DFT results

Within MS-B86bl, WCo$_3$Si$_5$ in No. 119 ((001) plane strained biaxially by +1.6%) is found to have a density of states N(E) averaged over approximately E$_F$ ± 0.2 eV of 0.278 states/eV per atom.
ε-tantalum mononitride in No. 189 (under +3.6% shear between [1$\bar{1}$00] and [11$\bar{2}$0]) was studied in mBEEF, where its density of states N(E) averaged over approximately E$_F$ ± 0.2 eV equals 0.098 states/eV per atom.
Within r2SCAN+rVV10, Fe2Sb3 in R-3c (-1.5% biaxial strain in the (0001) plane) is found to have a density of states N(E) averaged over approximately E$_F$ ± 0.2 eV of 0.680 states/eV per atom, a near-E$_F$ spin polarization of -27.14 % and a highest spin moment of any atom of 2.344 μB.
Within PBEsol, CsNaMgPb in No. 40 is found to have a density of states N(E) averaged over approximately E$_F$ ± 0.2 eV of 0.382 states/eV per atom.
Co$_4$PtNi$_3$ in No. 12 ((100) plane strained biaxially by -1.5%) was studied in r2SCAN, where its density of states N(E) averaged over approximately E$_F$ ± 0.2 eV equals 1.025 states/eV per atom, its near-E$_F$ spin polarization equals -70.50 % and its highest spin moment of any atom equals 1.943 μB.
Ni2CuAl4 in C2/m was studied in PBEsol+SOC, where its density of states N(E) averaged over approximately E$_F$ ± 0.2 eV equals 0.342 states/eV per atom.
When Ir (Fm-3m) is measured, the shear modulus is 214 GPa, the Young's modulus is 528 GPa (fcc), the C11 is 599.47 GPa (single crystal, 298 K) and the C12 is 249 GPa (fcc). Within LDA, fcc iridium in No. 225 is found to have a density of states N(E) averaged over approximately E$_F$ ± 0.2 eV of 0.875 states/eV per atom, an average v$_F$ of 8.271 10⁵ m/s, a G$_H$ of 237.5 GPa, a Young's modulus (Voigt–Reuss–Hill average) of 596.4 GPa, a C$_{11}$ of 634.8 GPa and a C$_{12}$ of 293.2 GPa.
MnCu$_2$Ga in No. 123 was studied in HSE06 (remark: not the ground state), where its density of states N(E) averaged over approximately E$_F$ ± 0.2 eV equals 0.314 states/eV per atom, its near-E$_F$ spin polarization equals -29.07 % and its highest spin moment of any atom equals 4.107 μB.
V$_3$PtN in No. 221 was studied in BEEF-vdW, where its density of states N(E) averaged over approximately E$_F$ ± 0.2 eV equals 0.980 states/eV per atom, its G$_H$ equals 120.4 GPa, its Young's modulus (Voigt–Reuss–Hill average) equals 309.8 GPa, its C$_{11}$ equals 423.1 GPa, its C$_{12}$ equals 151.7 GPa and its C$_{44}$ equals 111.2 GPa.
WRu in No. 74 was studied in PBEsol, where its density of states N(E) averaged over approximately E$_F$ ± 0.2 eV equals 1.074 states/eV per atom and its average v$_F$ equals 3.200 10⁵ m/s.
Within r2SCAN, Pd3Ag in Cmmm is found to have a density of states N(E) averaged over approximately E$_F$ ± 0.2 eV of 1.068 states/eV per atom, an average v$_F$ of 3.463 10⁵ m/s, a G$_H$ of 51.28 GPa, a Young's modulus (Voigt–Reuss–Hill average) of 139.2 GPa, a Hill-averaged Poisson ratio of 0.357 and a longitudinal sound speed in the polycrystalline material of 4.492 km/s.
Within HSE06, V$_2$RhPd in No. 123 is found to have a density of states N(E) averaged over approximately E$_F$ ± 0.2 eV of 0.664 states/eV per atom and an average v$_F$ of 5.081 10⁵ m/s.
Mo$_2$RhCo in No. 123 was studied in v2-sregTM, where its density of states N(E) averaged over approximately E$_F$ ± 0.2 eV equals 0.560 states/eV per atom and its average v$_F$ equals 5.941 10⁵ m/s.
body-centered cubic yttrium (at p = 2 GPa) was studied in MS2, where its density of states N(E) averaged over approximately E$_F$ ± 0.2 eV equals 2.418 states/eV per atom and its average v$_F$ equals 2.788 10⁵ m/s.
CoAu$_2$CuSn$_4$ in No. 156 was studied in PBEsol, where its density of states N(E) averaged over approximately E$_F$ ± 0.2 eV equals 0.435 states/eV per atom.
Within LDA, Ge3SiC in Ima2 is found to have a density of states N(E) averaged over approximately E$_F$ ± 0.2 eV of 0.093 states/eV per atom.
Within PBEsol+SOC, Y2CoTiO6 in R-3 (remark: doubtful) is found to have a density of states N(E) averaged over approximately E$_F$ ± 0.2 eV of 0.773 states/eV per atom, a highest spin moment of any atom of 1.604 μB and a largest orbital moment magnitude on any atom of 0.120 μB.
Within LDA, HfMn$_2$As$_2$ in No. 139 (lattice fixed to that of HfMn$_2$P$_2$) is found to have a density of states N(E) averaged over approximately E$_F$ ± 0.2 eV of 0.692 states/eV per atom.
When unstrained Fe3Ga (Fm-3m) is measured, the ordered moment is 1.5 μB (for Fe, 298 K, site A). Within HSE06, L12 Fe$_3$Ga (under uniaxial strain of -1.5% in the [111] direction) is found to have a density of states N(E) averaged over approximately E$_F$ ± 0.2 eV of 0.359 states/eV per atom, a near-E$_F$ spin polarization of -32.34 % and a highest spin moment of any atom of 2.818 μB.
FePt$_2$Zn in No. 123 was studied in r2SCAN, where its density of states N(E) averaged over approximately E$_F$ ± 0.2 eV equals 0.397 states/eV per atom, its average v$_F$ equals 6.381 10⁵ m/s, its near-E$_F$ spin polarization equals -44.40 % and its highest spin moment of any atom equals 3.282 μB.
Within LDA, TiCoGa$_2$ in No. 63 (lattice fixed to that of ZrCoGa$_2$) is found to have a density of states N(E) averaged over approximately E$_F$ ± 0.2 eV of 0.624 states/eV per atom.
Mn$_2$FeCoNi$_2$ in No. 156 (under +1.5% shear between [11$\bar{2}$0] and [1$\bar{1}$00]) was studied in r2SCAN, where its density of states N(E) averaged over approximately E$_F$ ± 0.2 eV equals 0.656 states/eV per atom, its near-E$_F$ spin polarization equals -55.64 %, its highest spin moment of any atom equals 3.627 μB, its energy difference ΔE with respect to the unstrained lattice equals 0.684 meV atom⁻¹ and its shear stress σ$_s$ equals 1.232 GPa.
Fe$_5$Cd in No. 65 was studied in BEEF-vdW, where its density of states N(E) averaged over approximately E$_F$ ± 0.2 eV equals 0.694 states/eV per atom, its near-E$_F$ spin polarization equals -31.08 % and its highest spin moment of any atom equals 2.511 μB.
Ti$_2$Nb$_2$AgCu$_5$ in No. 99 was studied in PBEsol, where its density of states N(E) averaged over approximately E$_F$ ± 0.2 eV equals 0.745 states/eV per atom, its near-E$_F$ spin polarization equals -1.26 % and its highest spin moment of any atom equals 0.186 μB.
Within r2SCAN, MnNi$_2$Al$_3$ in No. 123 (remark: not the ground state) is found to have a density of states N(E) averaged over approximately E$_F$ ± 0.2 eV of 0.430 states/eV per atom, a near-E$_F$ spin polarization of 2.20 % and a highest spin moment of any atom of 3.175 μB.
Y2AgCd in P4/mmm was studied in BLYP, where its density of states N(E) averaged over approximately E$_F$ ± 0.2 eV equals 1.031 states/eV per atom and its average v$_F$ equals 2.707 10⁵ m/s.
Within rSCAN, V3RhPt4 in Amm2 (at 16 GPa) is found to have a density of states N(E) averaged over approximately E$_F$ ± 0.2 eV of 0.924 states/eV per atom.
Ti$_2$CoPd$_2$Si$_4$ in No. 164 was studied in r2SCAN, where its density of states N(E) averaged over approximately E$_F$ ± 0.2 eV equals 0.578 states/eV per atom.
Hf$_2$V$_3$Co in No. 166 was studied in SCAN+rVV10, where its density of states N(E) averaged over approximately E$_F$ ± 0.2 eV equals 0.711 states/eV per atom.
Within PBEsol, kotulskite (PdTe) in P63/mmc (+0.75% shear strain between [1-100] and [0001]) is found to have a density of states N(E) averaged over approximately E$_F$ ± 0.2 eV of 0.475 states/eV per atom, an average v$_F$ of 6.006 10⁵ m/s, an energy difference ΔE with respect to the unstrained lattice of 0.052 meV atom⁻¹ and a shear stress σ$_s$ of 0.144 GPa.
Within revTPSS, TiNiGe in No. 189 (+1.6% biaxial strain in (10$\bar{1}$0), no Poisson relaxation) is found to have a density of states N(E) averaged over approximately E$_F$ ± 0.2 eV of 0.680 states/eV per atom.
Ti2PtSe6 in C2/m (at 6 GPa) was studied in optB86b-vdW, where its density of states N(E) averaged over approximately E$_F$ ± 0.2 eV equals 0.255 states/eV per atom.